Calculated properties

compound  symmetry  system  theory  remark  result
the gas-phase ligand exchange Rh(acac)(cod) + SiH2I2 → Rh(cod)I + SiH2IOC(CH3)(CHC(CH3)(O))  -  acac: acetylacetonate, cod: 1,5-cyclooctadiene  transition-state theory with Eckart tunneling on PBE0-D3(BJ)//ωB97X-D3(BJ)  not checked against measurements  log10 of the rate constant in cm³ molecule⁻¹ s⁻¹ (100 °C, high-pressure limit) -22.9; log10 of the rate constant in cm³ molecule⁻¹ s⁻¹ (200 °C, high-pressure limit) -21.6; log10 of the rate constant in cm³ molecule⁻¹ s⁻¹ (300 °C, high-pressure limit) -20.8; log10 of the rate constant in cm³ molecule⁻¹ s⁻¹ (400 °C, high-pressure limit) -20.2
a-InGaO (In:Ga = 1:2)  -  H atom (of a hydroxyl; nearest O at 0.998 and 1.56 Å; its O has In at 2.14 Å (which has 5 O), In at 2.30 Å (5 O), Ga at 2.34 Å (6 O)) at interstitial H (charge -1; as a hydroxyl; nearest metals In at 2.5 Å, In at 2.5 Å, In at 2.5 Å, Ga at 2.9 Å and Ga at 3.1 Å)  HSE06 on r2SCAN geometries  such values missed their lab check, which had only other elements; a learned potential made the glass; metals trap two of the electrons, and in HSE06 such forms are almost never as stable as charge +1; includes a lasting rearrangement of the glass  quadrupole coupling C_Q of ²H 0.187 MHz; field-gradient asymmetry η 0.11
beta-gallium oxide  -  Na_Ga center, charge-neutral, on the Ga(oct) sublattice  r²SCAN  rough, as an atom is too loosely held to be harmonic  stretching force constant between Na and O (the nearest O) 6.7 eV/Å²; stretching force constant between Na and O (the 2nd to 3rd nearest O) 4.1 eV/Å²; stretching force constant between Na and O (the 4th nearest O) 2.7 eV/Å²; stretching force constant between Na and O (the 5th nearest O) 2.4 eV/Å²; stretching force constant between Na and O (the 6th nearest O) 1.6 eV/Å²
H2 adsorbed on Si-terminated NiSi2(111) with 13.0 × 10¹⁴ atoms/cm² of predeposited Si  -  supercell area of 1.15 nm²  rev-vdW-DF2  -  net Bader charge on the adsorbate -0.02 e; work function change on adsorption 0.00 eV; highest harmonic wavenumber of the adsorbate 4251 cm-1
gaseous NbF4(OtBu)  -  name: (tert-butoxo)tetrafluoroniobium  ωB97M-V//ωB97X-D3(BJ)  -  change in the cation's energy on relaxing from the neutral's geometry (the cation is in loosely held pieces) -2.07 eV; change in the anion's energy on relaxing from the neutral's geometry -0.94 eV
w-aluminum nitride  -  Se_N center, Q = 0, S = 1/2, point group ~Cs  r2SCAN on HSE06 geometries  -  net spin on all the Al atoms 0.63 electrons; net spin on all the N atoms 0.37 electrons; net spin on all the Se atoms 0.00 electrons
Cu-substituted Si site at the coincidence heterointerface of Si-terminated CoSi2(111) with body-centered cubic Ta(110)  -  solute coverage 1 atom per 1.22 nm², 5:8 coincidence cell, 24.7° rotation, Ta strained 0.5% and -1.5%  r²SCAN  not checked against measurements; an idealized interface, with no sites tried inside the Ta; the conductor would break within itself first  free-surface segregation energy from a substitutional site in bulk CoSi2 (negative if bound) (solute on the CoSi2 fracture surface) -0.44 eV
reaction Al(Me-amd)(C2H5)2* → Al(Me-amd)(C2H5)* + C2H5* on Al-terminated NiAl(100)  -  Me-amd: N,N'-dimethylacetamidinate  harmonic transition-state theory on optB88-vdW//rev-vdW-DF2  the same calculation in rev-vdW-DF2 missed its lab check on barriers  log10 of the backward rate constant in s⁻¹ (300 °C, per site at unit coverages) 1.4; log10 of the reaction probability per collision from the gas (300 °C) 0.0
Co(CH2CCH2)(CO)(ads) → Co(CO)(ads) + CH2CCH2(ads) on Co(0001)  -  -  rev-vdW-DF2  this method missed its lab check; the saddle has no imaginary mode on a rigid slab  activation barrier from the adsorbed reactant 0.70 eV
Ca-doped antipolar orthorhombic Pbca Hf0.5Zr0.5O2 with 6.25% Ca on the cation sites and 3.12% charge-compensating O vacancies on the O sites  -  coherent with the (001) plane of the polar phase at 0% biaxial strain, in its own most stable orientation, one SQS supercell (Hf15Zr15Ca2O62)  HSE06 on r2SCAN+rVV10 geometries  not checked against measurements  calculated band gap (counting any defect levels) 5.27 eV
zinc-blende cadmium telluride  -  nearest-neighbor P_Te–P_Te pair, charge +2, C1 symmetry, further mode above the host's phonon bands: the highest of 3, largest on a Cd with 3 Te as neighbours  r²SCAN  -  harmonic wavenumber 173 cm-1
(0001)-oriented beta-Si3N4 with surface concentrations of 6.0 NH2/nm2 and 6.0 NH/nm2  -  reaction N-WF3(NH2)2* + NH3 → N-WF2(NH2)3* + HF (co-reactant's ligand exchange; following N-H* + WF6 → N-WF5* + HF and then N-WF5* + NH3 → N-WF4(NH2)* + HF and then N-WF4(NH2)* + NH3 → N-WF3(NH2)2* + HF; the grafted W is bonded to one N of the surface; one surface proton has also moved), cell area 1.50 nm²  transition-state theory on HSE06-D3(BJ)//r2SCAN+rVV10 with a ωB97M-V cluster correction  r2SCAN+rVV10 missed its lab check on barriers; a higher saddle may lie on the way; other bonds change too; the products lie above the transition state  log10 of the rate constant of crossing the barrier in s⁻¹ (from the adsorbed state, 100 °C) 3.6; log10 of the rate constant of crossing the barrier in s⁻¹ (from the adsorbed state, 200 °C) 6.0; log10 of the rate constant of crossing the barrier in s⁻¹ (from the adsorbed state, 300 °C) 7.6; log10 of the rate constant of crossing the barrier in s⁻¹ (from the adsorbed state, 400 °C) 8.7
wurtzite ZnO  P63mc  S on O's site, charge +1, spin 1/2, about C1 symmetry, nucleus: Zn with 3 O at 1.95 to 1.96 Å and 1 S at 2.27 Å, 2.27 Å from the atom with the most spin  HSE  this charge is never the stable one; not fully relaxed; probably depends on the cell's size; sensitive to the k-mesh; the isotropic part lacks core polarization  principal ⁶⁷Zn hyperfine value (smallest in size) -9.19 MHz; principal ⁶⁷Zn hyperfine value (middle in size) -9.91 MHz; principal ⁶⁷Zn hyperfine value (largest in size) -12.6 MHz
diamond-cubic germanium  Fd-3m, #227  nearest-neighbor Va_Ge–F_i pair, at the measured lattice, charge 0, spin 1/2, about Cs symmetry, nucleus: Ge with 4 Ge at 2.45 Å, 6.15 Å from the atom with the most spin  HSE  sensitive to the k-mesh  net spin on the atom (in its Voronoi cell) 0.024 electrons; net s spin on the atom (in its PAW sphere) 0.003 electrons; net p spin on the atom (in its PAW sphere) 0.012 electrons; net d spin on the atom (in its PAW sphere) 0.001 electrons
gas-phase protolysis MgCp2 + CH3OH → Mg(CH3O)Cp + CpH  -  -  transition-state theory with Eckart tunneling on r2SCAN-D4//ωB97X-D3(BJ)  the same calculation in ωB97M-V missed its lab check on rates  log10 of the rate constant in cm³ molecule⁻¹ s⁻¹ (100 °C, high-pressure limit) -14.4; log10 of the rate constant in cm³ molecule⁻¹ s⁻¹ (200 °C, high-pressure limit) -14.0; log10 of the rate constant in cm³ molecule⁻¹ s⁻¹ (300 °C, high-pressure limit) -13.9; log10 of the rate constant in cm³ molecule⁻¹ s⁻¹ (400 °C, high-pressure limit) -13.8
(111) surface of copper, initially bare, with 1.5 nitrogen atoms added per square nanometer  -  recoil ejection of N from the surface, primary knock-on atom N in the topmost position, 3 N–Cu bonds to the slab, directed along the normal toward vacuum, 0.66 nm² cell, 0 K  r²SCAN  -  mean length of its N-Cu bonds to the surface (before the kick) 1.82 Å; Bader charge of the kicked N (before the kick) -0.91 e; mean Bader charge of the Cu bonded to it (before the kick) 0.22 e